First-principles data

Al_2/β-Si3N4(10-10), NH2 density 4.5 nm⁻², NH density 4.5 nm⁻², lowest-energy structure found, unreacted with the surface by HSE06+D3(BJ)//r²SCAN+rVV10 (remark: the same calculation in r2SCAN+rVV10 missed its lab check) → cluster binding energy per atom with respect to atoms in vacuum (> 0 if bound) 1.87 eV
a 3-atom Mn cluster on Ti(0001), lowest form found, unreacted with the surface by PBEsol (remark: the same calculation in r2SCAN+rVV10 missed its lab check; rests on an intact structure that is metastable against reacting with the surface; the program warned about an electronic state; the slab's magnetism may be an artefact; its magnetic state differs between methods) → cluster binding energy per atom with respect to atoms in vacuum (> 0 if bound) 3.96 eV